Calculated properties

With r2SCAN meta-GGA, we obtain for chromium substituting for aluminum (Cr_Al) in rhombohedral perovskite LAO (lowest-energy structure taken separately for each charge) (remark: rough, as the host's stress is far from linear; the supercell may bias an open shell's anisotropy; not checked against measurements) a lowest principal value of the elastic dipole (positive if it expands the crystal) (charge 0) of 4.7 eV, a middle principal value of the elastic dipole (positive if it expands the crystal) (charge 0) of 5.8 eV and a highest principal value of the elastic dipole (positive if it expands the crystal) (charge 0) of 5.8 eV.

Calculations on an O atom (bonded to 3 Al at 1.76 to 1.94 Å; 2.7 Å from the defect's centre; 3.6 Å into the amorphous Al2O3 from the electrode's outer plane) at interstitial Cl (2.2 Å into the amorphous Al2O3 from the electrode's outer plane) in a stack of amorphous Al2O3 between Mo(110) electrodes with 6.2 more O per nm² with r²SCAN ΔSCF (remark: atoms' shifts narrowly missed their lab check; one small model of the interface; the stack has a lower, rebuilt form; includes a wider rearrangement of the stack; the oxide's binding energies are probably too high) yield a core-level O 1s binding energy (from the Fermi level, calibrated to one measured line) of 531.38 eV.

Calculations on an O atom (bonded to 3 Ga; 2.63 Å from the defect) at interstitial H (charge -1; as H on metal; nearest metals Ga at 1.5 Å, Ga at 2.4 Å, Ga at 2.6 Å, Ga at 3.0 Å and Ga at 3.1 Å) in amorphous oxide of Ga and Zn in the atomic ratio 5:1 with HSE06 on r²SCAN geometries (remark: such values missed their lab check; a learned potential made the glass; usually not the lowest form at this charge) yield a quadrupole coupling C_Q of ¹⁷O of 6.00 MHz.

With BEEF-vdW on rev-vdW-DF2 geometries, we obtain for an ordered monolayer of the carboxylic acid C9H18O2 (R-COOH → RCOO* + ½ H2, R = octyl) on clean NiAl(110) (molecular coverage 3.46 nm⁻², 2 per periodic cell) (remark: not checked against measurements) a reaction energy per molecule (from the uncoated surface and the gas, negative if favourable) of -1.89 eV and a work function of the uncoated surface of 4.89 eV.